First-principles data

- gas-phase ligand-exchange reaction TaBr5 + SiH2Cl2 → TaBr4Cl + SiH2BrCl: transition-state theory with Eckart tunneling on r2SCAN-D4//ωB97X-D3(BJ) (remark: not checked against measurements) common logarithm of the high-pressure limiting rate coefficient in cm³ molecule⁻¹ s⁻¹ at 100 °C -25.1, common logarithm of the high-pressure limiting rate coefficient in cm³ molecule⁻¹ s⁻¹ at 200 °C -23.0, common logarithm of the high-pressure limiting rate coefficient in cm³ molecule⁻¹ s⁻¹ at 300 °C -21.6, common logarithm of the high-pressure limiting rate coefficient in cm³ molecule⁻¹ s⁻¹ at 400 °C -20.6
- gas-phase ligand-exchange reaction SiH2I2 + AlH3 → SiH3I + AlH2I: transition-state theory with Eckart tunneling on PBE0-D3(BJ)//ωB97X-D3(BJ) (remark: not checked against measurements; overstated, as the saddle lies below the reactants) common logarithm of the high-pressure limiting rate coefficient in cm³ molecule⁻¹ s⁻¹ at 100 °C -12.0, common logarithm of the high-pressure limiting rate coefficient in cm³ molecule⁻¹ s⁻¹ at 200 °C -12.3, common logarithm of the high-pressure limiting rate coefficient in cm³ molecule⁻¹ s⁻¹ at 300 °C -12.4, common logarithm of the high-pressure limiting rate coefficient in cm³ molecule⁻¹ s⁻¹ at 400 °C -12.5
- Rh(Me-amd)(CO) + H2O → RhH(Me-amd)(OH)(CO) (oxidative addition, gas phase), Me-amd: N,N'-dimethylacetamidinate: transition-state theory with Eckart tunneling on PW6B95-D3(BJ)//ωB97X-D3(BJ) (remark: the same calculation in ωB97M-V missed its lab check on rates; may be far slower at low pressure) common logarithm of the high-pressure limiting rate coefficient in cm³ molecule⁻¹ s⁻¹ at 100 °C -17.5, common logarithm of the high-pressure limiting rate coefficient in cm³ molecule⁻¹ s⁻¹ at 200 °C -16.8, common logarithm of the high-pressure limiting rate coefficient in cm³ molecule⁻¹ s⁻¹ at 300 °C -16.2, common logarithm of the high-pressure limiting rate coefficient in cm³ molecule⁻¹ s⁻¹ at 400 °C -15.8
- the gas-phase ligand exchange Rh(CH2CHCH2)3 + Si2H6 → RhH(CH2CHCH2)2 + CH2CHCH2SiH2SiH3: transition-state theory with Eckart tunneling on ωB97M-V//ωB97X-D3(BJ) (remark: not checked against measurements; part of the path wasn't followed, so the barrier may be higher) common logarithm of the high-pressure limiting rate coefficient in cm³ molecule⁻¹ s⁻¹ at 100 °C -28.8, common logarithm of the high-pressure limiting rate coefficient in cm³ molecule⁻¹ s⁻¹ at 200 °C -25.8, common logarithm of the high-pressure limiting rate coefficient in cm³ molecule⁻¹ s⁻¹ at 300 °C -23.8, common logarithm of the high-pressure limiting rate coefficient in cm³ molecule⁻¹ s⁻¹ at 400 °C -22.4
- the gas-phase ligand exchange TiCl4 + Al(C2H5)3 → Ti(C2H5)Cl3 + Al(C2H5)2Cl: transition-state theory with Eckart tunneling on r2SCAN-D4//ωB97X-D3(BJ) (remark: not checked against measurements; overstated, as the saddle lies below the reactants) common logarithm of the high-pressure limiting rate coefficient in cm³ molecule⁻¹ s⁻¹ at 100 °C -13.4, common logarithm of the high-pressure limiting rate coefficient in cm³ molecule⁻¹ s⁻¹ at 200 °C -13.9, common logarithm of the high-pressure limiting rate coefficient in cm³ molecule⁻¹ s⁻¹ at 300 °C -14.2, common logarithm of the high-pressure limiting rate coefficient in cm³ molecule⁻¹ s⁻¹ at 400 °C -14.3
- gas-phase ligand exchange Cu(iPr-amd) + AlCl3 → CuCl + Al(iPr-amd)Cl2, iPr-amd: N,N'-diisopropylacetamidinate: transition-state theory with Eckart tunneling on ωB97M-V//ωB97X-D3(BJ) (remark: not checked against measurements; in ωB97M-V at 300 °C it's limited by collisions, so only an upper bound; overstated, as the saddle lies below the reactants; the pair may be trapped as a complex) common logarithm of the high-pressure limiting rate coefficient in cm³ molecule⁻¹ s⁻¹ at 100 °C -9.6, common logarithm of the high-pressure limiting rate coefficient in cm³ molecule⁻¹ s⁻¹ at 200 °C -9.6, common logarithm of the high-pressure limiting rate coefficient in cm³ molecule⁻¹ s⁻¹ at 300 °C -9.5, common logarithm of the high-pressure limiting rate coefficient in cm³ molecule⁻¹ s⁻¹ at 400 °C -9.5
- the gas-phase ligand exchange Ga(CH3)3 + SiH2Cl2 → GaH(CH3)2 + SiHCl2CH3: transition-state theory with Eckart tunneling on PW6B95-D3(BJ)//ωB97X-D3(BJ) (remark: not checked against measurements) common logarithm of the high-pressure limiting rate coefficient in cm³ molecule⁻¹ s⁻¹ at 100 °C -26.8, common logarithm of the high-pressure limiting rate coefficient in cm³ molecule⁻¹ s⁻¹ at 200 °C -24.3, common logarithm of the high-pressure limiting rate coefficient in cm³ molecule⁻¹ s⁻¹ at 300 °C -22.7, common logarithm of the high-pressure limiting rate coefficient in cm³ molecule⁻¹ s⁻¹ at 400 °C -21.5
- gas-phase reaction HfCpCl3 + cyclo[OSiH2OSiH2] → Hf(OSiH2OSiH2Cl)CpCl2, second reactant: a molecular model of a siloxane ring of two Si; surface modeled: silica: transition-state theory with Eckart tunneling on PW6B95-D3(BJ)//ωB97X-D3(BJ) (remark: not checked against measurements; overstated, as the saddle lies below the reactants) common logarithm of the high-pressure limiting rate coefficient in cm³ molecule⁻¹ s⁻¹ at 100 °C -10.4, common logarithm of the high-pressure limiting rate coefficient in cm³ molecule⁻¹ s⁻¹ at 200 °C -11.5, common logarithm of the high-pressure limiting rate coefficient in cm³ molecule⁻¹ s⁻¹ at 300 °C -12.2, common logarithm of the high-pressure limiting rate coefficient in cm³ molecule⁻¹ s⁻¹ at 400 °C -12.6
- the gas-phase reaction SiCl3(CH2CH2CH3) + HOSiH2OSiH2OH → SiCl2(CH2CH2CH3)(OSiH2OSiH2OH) + HCl, second reactant: a molecular model of a pair of neighbouring silanols; surface modeled: silica: transition-state theory with Eckart tunneling on r2SCAN-D4//ωB97X-D3(BJ) (remark: not checked against measurements; a proton relay through the neighboring OH wasn't searched, and can be far lower; part of the path wasn't followed, so the barrier may be higher) common logarithm of the high-pressure limiting rate coefficient in cm³ molecule⁻¹ s⁻¹ at 100 °C -24.2, common logarithm of the high-pressure limiting rate coefficient in cm³ molecule⁻¹ s⁻¹ at 200 °C -22.6, common logarithm of the high-pressure limiting rate coefficient in cm³ molecule⁻¹ s⁻¹ at 300 °C -21.6, common logarithm of the high-pressure limiting rate coefficient in cm³ molecule⁻¹ s⁻¹ at 400 °C -20.8
- the gas-phase reaction MoF6 + C6H5OH → Mo(OC6H5)F5 + HF, second reactant: a molecular model of a phenolic hydroxyl; surface modeled: an oxidised carbon mask, or a resist: transition-state theory with Eckart tunneling on PW6B95-D3(BJ)//ωB97X-D3(BJ) (remark: not checked against measurements) common logarithm of the high-pressure limiting rate coefficient in cm³ molecule⁻¹ s⁻¹ at 100 °C -22.5, common logarithm of the high-pressure limiting rate coefficient in cm³ molecule⁻¹ s⁻¹ at 200 °C -21.0, common logarithm of the high-pressure limiting rate coefficient in cm³ molecule⁻¹ s⁻¹ at 300 °C -20.0, common logarithm of the high-pressure limiting rate coefficient in cm³ molecule⁻¹ s⁻¹ at 400 °C -19.3
- vapor-phase SiH4 addition to WO2Cl2 producing WO(SiH3)(OH)Cl2: transition-state theory with Eckart tunneling on ωB97M-V//ωB97X-D3(BJ) (remark: not checked against measurements; may be far slower at low pressure) common logarithm of the high-pressure limiting rate coefficient in cm³ molecule⁻¹ s⁻¹ at 100 °C -36.0, common logarithm of the high-pressure limiting rate coefficient in cm³ molecule⁻¹ s⁻¹ at 200 °C -31.3, common logarithm of the high-pressure limiting rate coefficient in cm³ molecule⁻¹ s⁻¹ at 300 °C -28.1, common logarithm of the high-pressure limiting rate coefficient in cm³ molecule⁻¹ s⁻¹ at 400 °C -25.8
- gas-phase reaction SiCl(CH3)3 + Si(OH)3(Si(OH)3) → Si(CH3)3(Si(OH)3) + SiCl(OH)3, second reactant: a molecular model of an oxygen vacancy, which is an Si-Si bond; surface modeled: silica: transition-state theory with Eckart tunneling on PBE0-D3(BJ)//ωB97X-D3(BJ) (remark: not checked against measurements; another of the model's groups binds in the highest saddle, which may lie too low) common logarithm of the high-pressure limiting rate coefficient in cm³ molecule⁻¹ s⁻¹ at 100 °C -45.2, common logarithm of the high-pressure limiting rate coefficient in cm³ molecule⁻¹ s⁻¹ at 200 °C -39.3, common logarithm of the high-pressure limiting rate coefficient in cm³ molecule⁻¹ s⁻¹ at 300 °C -35.4, common logarithm of the high-pressure limiting rate coefficient in cm³ molecule⁻¹ s⁻¹ at 400 °C -32.6
- gas-phase silylation reaction Nb(CH3)3Cl2 + SiH4 → Nb(SiH3)(CH3)2Cl2 + CH4: transition-state theory with Eckart tunneling on ωB97M-V//ωB97X-D3(BJ) (remark: not checked against measurements) common logarithm of the high-pressure limiting rate coefficient in cm³ molecule⁻¹ s⁻¹ at 100 °C -29.7, common logarithm of the high-pressure limiting rate coefficient in cm³ molecule⁻¹ s⁻¹ at 200 °C -26.3, common logarithm of the high-pressure limiting rate coefficient in cm³ molecule⁻¹ s⁻¹ at 300 °C -24.0, common logarithm of the high-pressure limiting rate coefficient in cm³ molecule⁻¹ s⁻¹ at 400 °C -22.4
- gas-phase reaction SiCl(CH3)3 + cyclo[NHSiH2NHSiH2] → Si(CH3)3(cyclo[NSiH2NHSiH2]) + HCl, second reactant: a molecular model of a silazane ring of two Si; surface modeled: silicon nitride: transition-state theory with Eckart tunneling on PW6B95-D3(BJ)//ωB97X-D3(BJ) (remark: not checked against measurements; a structure keeps a stray imaginary mode) common logarithm of the high-pressure limiting rate coefficient in cm³ molecule⁻¹ s⁻¹ at 100 °C -30.6, common logarithm of the high-pressure limiting rate coefficient in cm³ molecule⁻¹ s⁻¹ at 200 °C -27.4, common logarithm of the high-pressure limiting rate coefficient in cm³ molecule⁻¹ s⁻¹ at 300 °C -25.3, common logarithm of the high-pressure limiting rate coefficient in cm³ molecule⁻¹ s⁻¹ at 400 °C -23.8
- the gas-phase abstraction Al(CH3)3 + CH3 → Al(CH2)(CH3)2 + CH4: transition-state theory with Eckart tunneling on ωB97M-V//ωB97X-D3(BJ) common logarithm of the high-pressure limiting rate coefficient in cm³ molecule⁻¹ s⁻¹ at 100 °C -18.3, common logarithm of the high-pressure limiting rate coefficient in cm³ molecule⁻¹ s⁻¹ at 200 °C -17.2, common logarithm of the high-pressure limiting rate coefficient in cm³ molecule⁻¹ s⁻¹ at 300 °C -16.3, common logarithm of the high-pressure limiting rate coefficient in cm³ molecule⁻¹ s⁻¹ at 400 °C -15.7
- the gas-phase oxidative addition Rh(acac) + CH3OH → RhH(CH3O)(acac), acac: acetylacetonate: transition-state theory with Eckart tunneling on r2SCAN-D4//ωB97X-D3(BJ) (remark: the same calculation in ωB97M-V missed its lab check on rates; a ground state's spin is unsure; needs a change of spin, so may be far slower; may be far slower at low pressure) log10 of the high-pressure-limit rate constant (cm³ molecule⁻¹ s⁻¹) for the singlet pathway at 100 °C -9.4, log10 of the high-pressure-limit rate constant (cm³ molecule⁻¹ s⁻¹) for the singlet pathway at 200 °C -9.3, log10 of the high-pressure-limit rate constant (cm³ molecule⁻¹ s⁻¹) for the singlet pathway at 300 °C -9.6, log10 of the high-pressure-limit rate constant (cm³ molecule⁻¹ s⁻¹) for the singlet pathway at 400 °C -10.1
- the gas-phase silylation HfF4 + Si2H6 → Hf(SiH3)F3 + SiH3F: transition-state theory with Eckart tunneling on PW6B95-D3(BJ)//ωB97X-D3(BJ) (remark: not checked against measurements) common logarithm of the high-pressure limiting rate coefficient in cm³ molecule⁻¹ s⁻¹ at 100 °C -31.8, common logarithm of the high-pressure limiting rate coefficient in cm³ molecule⁻¹ s⁻¹ at 200 °C -28.0, common logarithm of the high-pressure limiting rate coefficient in cm³ molecule⁻¹ s⁻¹ at 300 °C -25.5, common logarithm of the high-pressure limiting rate coefficient in cm³ molecule⁻¹ s⁻¹ at 400 °C -23.7
- the gas-phase protolysis RhCl(CO)2 + H2O2 → Rh(OOH)(CO)2 + HCl: transition-state theory with Eckart tunneling on CCSD(T)//ωB97X-D3(BJ) (remark: the same calculation in ωB97M-V missed its lab check on rates; its basis overbinds saddles with such heavy atoms, so the barrier is probably too low) common logarithm of the high-pressure limiting rate coefficient in cm³ molecule⁻¹ s⁻¹ at 100 °C -16.5, common logarithm of the high-pressure limiting rate coefficient in cm³ molecule⁻¹ s⁻¹ at 200 °C -16.1, common logarithm of the high-pressure limiting rate coefficient in cm³ molecule⁻¹ s⁻¹ at 300 °C -15.8, common logarithm of the high-pressure limiting rate coefficient in cm³ molecule⁻¹ s⁻¹ at 400 °C -15.5
- abstraction MoBr4(g) + CH3(g) → MoBr3(g) + CH3Br(g): transition-state theory with Eckart tunneling on PW6B95-D3(BJ)//ωB97X-D3(BJ) (remark: not checked against measurements) common logarithm of the high-pressure limiting rate coefficient in cm³ molecule⁻¹ s⁻¹ at 100 °C -14.1, common logarithm of the high-pressure limiting rate coefficient in cm³ molecule⁻¹ s⁻¹ at 200 °C -13.6, common logarithm of the high-pressure limiting rate coefficient in cm³ molecule⁻¹ s⁻¹ at 300 °C -13.3, common logarithm of the high-pressure limiting rate coefficient in cm³ molecule⁻¹ s⁻¹ at 400 °C -13.1
- gas-phase oxidative addition Ir(EtCp) + CH4 → IrH(EtCp)(CH3): transition-state theory with Eckart tunneling on r2SCAN-D4//ωB97X-D3(BJ) (remark: the same calculation in ωB97M-V missed its lab check on rates; needs a change of spin, so may be far slower; overstated, as the saddle lies below the reactants; may be far slower at low pressure; strong spin-orbit coupling is left out) log10 of the high-pressure-limit rate constant (cm³ molecule⁻¹ s⁻¹) for the singlet pathway at 100 °C -9.2, log10 of the high-pressure-limit rate constant (cm³ molecule⁻¹ s⁻¹) for the singlet pathway at 200 °C -9.2, log10 of the high-pressure-limit rate constant (cm³ molecule⁻¹ s⁻¹) for the singlet pathway at 300 °C -9.5, log10 of the high-pressure-limit rate constant (cm³ molecule⁻¹ s⁻¹) for the singlet pathway at 400 °C -9.9
- formation of MoCl4 and CO2 from MoOCl4 and CO by gas-phase O-atom transfer: transition-state theory with Eckart tunneling on PBE0-D3(BJ)//ωB97X-D3(BJ) (remark: the same calculation in ωB97M-V missed its lab check on rates; needs a change of spin, so may be far slower; a far lower saddle may exist) log10 of the high-pressure-limit rate constant (cm³ molecule⁻¹ s⁻¹) for the singlet pathway at 100 °C -32.1, log10 of the high-pressure-limit rate constant (cm³ molecule⁻¹ s⁻¹) for the singlet pathway at 200 °C -28.2, log10 of the high-pressure-limit rate constant (cm³ molecule⁻¹ s⁻¹) for the singlet pathway at 300 °C -25.6, log10 of the high-pressure-limit rate constant (cm³ molecule⁻¹ s⁻¹) for the singlet pathway at 400 °C -23.8
- gas-phase ligand-exchange reaction WOCl4 + SiH2Cl2 → WH(O)Cl3 + SiHCl3: transition-state theory with Eckart tunneling on PBE0-D3(BJ)//ωB97X-D3(BJ) (remark: not checked against measurements) common logarithm of the high-pressure limiting rate coefficient in cm³ molecule⁻¹ s⁻¹ at 100 °C -24.8, common logarithm of the high-pressure limiting rate coefficient in cm³ molecule⁻¹ s⁻¹ at 200 °C -22.7, common logarithm of the high-pressure limiting rate coefficient in cm³ molecule⁻¹ s⁻¹ at 300 °C -21.4, common logarithm of the high-pressure limiting rate coefficient in cm³ molecule⁻¹ s⁻¹ at 400 °C -20.5
- bimolecular gas-phase abstraction step H + YCl3 → YCl2 + HCl: transition-state theory with Eckart tunneling on PW6B95-D3(BJ)//ωB97X-D3(BJ) (remark: not checked against measurements) common logarithm of the high-pressure limiting rate coefficient in cm³ molecule⁻¹ s⁻¹ at 100 °C -18.5, common logarithm of the high-pressure limiting rate coefficient in cm³ molecule⁻¹ s⁻¹ at 200 °C -16.2, common logarithm of the high-pressure limiting rate coefficient in cm³ molecule⁻¹ s⁻¹ at 300 °C -14.9, common logarithm of the high-pressure limiting rate coefficient in cm³ molecule⁻¹ s⁻¹ at 400 °C -14.1
- vapor-phase BH3 addition to MoOCl4 producing MoH(BH2O)Cl4: transition-state theory with Eckart tunneling on PW6B95-D3(BJ)//ωB97X-D3(BJ) (remark: not checked against measurements; one step's saddle wasn't found in DFT; may be far slower at low pressure) common logarithm of the high-pressure limiting rate coefficient in cm³ molecule⁻¹ s⁻¹ at 100 °C -13.5, common logarithm of the high-pressure limiting rate coefficient in cm³ molecule⁻¹ s⁻¹ at 200 °C -13.4, common logarithm of the high-pressure limiting rate coefficient in cm³ molecule⁻¹ s⁻¹ at 300 °C -13.3, common logarithm of the high-pressure limiting rate coefficient in cm³ molecule⁻¹ s⁻¹ at 400 °C -13.2
- the gas-phase abstraction Cu(iPr-amd) + OH → Cu(CH3CH(CH2)NC(CH3)NCH(CH3)CH3) + H2O, iPr-amd: N,N'-diisopropylacetamidinate: transition-state theory with Eckart tunneling on r2SCAN-D4//ωB97X-D3(BJ) (remark: not checked against measurements; in ωB97M-V at 300 °C it's limited by collisions, so only an upper bound; overstated, as the saddle lies below the reactants; the pair may be trapped as a complex) common logarithm of the high-pressure limiting rate coefficient in cm³ molecule⁻¹ s⁻¹ at 100 °C -9.3, common logarithm of the high-pressure limiting rate coefficient in cm³ molecule⁻¹ s⁻¹ at 200 °C -9.2, common logarithm of the high-pressure limiting rate coefficient in cm³ molecule⁻¹ s⁻¹ at 300 °C -9.2, common logarithm of the high-pressure limiting rate coefficient in cm³ molecule⁻¹ s⁻¹ at 400 °C -9.1
- gas-phase ligand exchange Mo(N(CH3)2)4 + BH3 → MoH(N(CH3)2)3 + BH2N(CH3)2: transition-state theory with Eckart tunneling on PBE0-D3(BJ)//ωB97X-D3(BJ) (remark: not checked against measurements; in ωB97M-V at 300 °C it's limited by collisions, so only an upper bound; needs a change of spin, so may be far slower; overstated, as the saddle lies below the reactants) log10 of the high-pressure-limit rate constant (cm³ molecule⁻¹ s⁻¹) for the singlet pathway at 100 °C -9.2, log10 of the high-pressure-limit rate constant (cm³ molecule⁻¹ s⁻¹) for the singlet pathway at 200 °C -9.2, log10 of the high-pressure-limit rate constant (cm³ molecule⁻¹ s⁻¹) for the singlet pathway at 300 °C -9.1, log10 of the high-pressure-limit rate constant (cm³ molecule⁻¹ s⁻¹) for the singlet pathway at 400 °C -9.1
- gas-phase formation of BBr2OCHO and HBr from BBr3 and HCOOH by protonolysis: transition-state theory with Eckart tunneling on PBE0-D3(BJ)//ωB97X-D3(BJ) (remark: the same calculation in ωB97M-V missed its lab check on rates; overstated, as the saddle lies below the reactants) common logarithm of the high-pressure limiting rate coefficient in cm³ molecule⁻¹ s⁻¹ at 100 °C -12.4, common logarithm of the high-pressure limiting rate coefficient in cm³ molecule⁻¹ s⁻¹ at 200 °C -12.8, common logarithm of the high-pressure limiting rate coefficient in cm³ molecule⁻¹ s⁻¹ at 300 °C -13.1, common logarithm of the high-pressure limiting rate coefficient in cm³ molecule⁻¹ s⁻¹ at 400 °C -13.2
- gas-phase oxidative addition MoCp(CO)(NO) + SiH2Cl2 → Mo(SiH2Cl)CpCl(CO)(NO): transition-state theory with Eckart tunneling on ωB97M-V//ωB97X-D3(BJ) (ωB97X-V for some structures) (remark: this method missed its lab check on rates; overstated, as the saddle lies below the reactants; may be far slower at low pressure) common logarithm of the high-pressure limiting rate coefficient in cm³ molecule⁻¹ s⁻¹ at 100 °C -9.6, common logarithm of the high-pressure limiting rate coefficient in cm³ molecule⁻¹ s⁻¹ at 200 °C -9.7, common logarithm of the high-pressure limiting rate coefficient in cm³ molecule⁻¹ s⁻¹ at 300 °C -10.5, common logarithm of the high-pressure limiting rate coefficient in cm³ molecule⁻¹ s⁻¹ at 400 °C -11.2
- gas-phase ligand-exchange reaction BF3 + BCl3 → BClF2 + BCl2F: transition-state theory with Eckart tunneling on PBE0-D3(BJ)//ωB97X-D3(BJ) (remark: not checked against measurements) common logarithm of the high-pressure limiting rate coefficient in cm³ molecule⁻¹ s⁻¹ at 100 °C -23.1, common logarithm of the high-pressure limiting rate coefficient in cm³ molecule⁻¹ s⁻¹ at 200 °C -21.3, common logarithm of the high-pressure limiting rate coefficient in cm³ molecule⁻¹ s⁻¹ at 300 °C -20.0, common logarithm of the high-pressure limiting rate coefficient in cm³ molecule⁻¹ s⁻¹ at 400 °C -19.1
- the gas-phase reaction HfCl4 + cyclo[OSiH2OSiH2OSiH2] → Hf(OSiH2OSiH2OSiH2Cl)Cl3, second reactant: a molecular model of a siloxane ring of three Si; surface modeled: silica: transition-state theory with Eckart tunneling on PW6B95-D3(BJ)//ωB97X-D3(BJ) (remark: not checked against measurements) common logarithm of the high-pressure limiting rate coefficient in cm³ molecule⁻¹ s⁻¹ at 100 °C -20.3, common logarithm of the high-pressure limiting rate coefficient in cm³ molecule⁻¹ s⁻¹ at 200 °C -19.0, common logarithm of the high-pressure limiting rate coefficient in cm³ molecule⁻¹ s⁻¹ at 300 °C -18.1, common logarithm of the high-pressure limiting rate coefficient in cm³ molecule⁻¹ s⁻¹ at 400 °C -17.5
- the gas-phase ligand exchange MoF6 + SiH2I2 → MoF5I + SiH2FI: transition-state theory with Eckart tunneling on ωB97M-V//ωB97X-D3(BJ) (remark: not checked against measurements) common logarithm of the high-pressure limiting rate coefficient in cm³ molecule⁻¹ s⁻¹ at 100 °C -28.9, common logarithm of the high-pressure limiting rate coefficient in cm³ molecule⁻¹ s⁻¹ at 200 °C -25.9, common logarithm of the high-pressure limiting rate coefficient in cm³ molecule⁻¹ s⁻¹ at 300 °C -24.0, common logarithm of the high-pressure limiting rate coefficient in cm³ molecule⁻¹ s⁻¹ at 400 °C -22.6
- the gas-phase oxidative addition Ru(CO)3 + CH3CH2I → Ru(C2H5)I(CO)3: transition-state theory with Eckart tunneling on r2SCAN-D4//ωB97X-D3(BJ) (remark: the same calculation in ωB97M-V missed its lab check on rates; a lower saddle may exist; part of the path wasn't followed, so the barrier may be higher; overstated, as the saddle lies below the reactants; may be far slower at low pressure; backside and radical paths weren't searched) common logarithm of the high-pressure limiting rate coefficient in cm³ molecule⁻¹ s⁻¹ at 100 °C -9.6, common logarithm of the high-pressure limiting rate coefficient in cm³ molecule⁻¹ s⁻¹ at 200 °C -9.6, common logarithm of the high-pressure limiting rate coefficient in cm³ molecule⁻¹ s⁻¹ at 300 °C -9.6, common logarithm of the high-pressure limiting rate coefficient in cm³ molecule⁻¹ s⁻¹ at 400 °C -10.0